Calculated properties

DD-PBE0 on HSE06 geometries run on bixbyite diindium trioxide, H interstitial paired with C on the O site (H_i–C_O), charge 0, spin 1/2, about C1 symmetry, nucleus: In with 5 O at 2.14 to 2.22 Å and 1 C at 2.40 Å, 2.4 Å from the atom with the most spin (remark: this charge is never the stable one) finished: indium-115 quadrupole coupling constant eQV_zz/h = -98.1 MHz, integrated spin magnetization in the atom's Voronoi volume = 0.009 electrons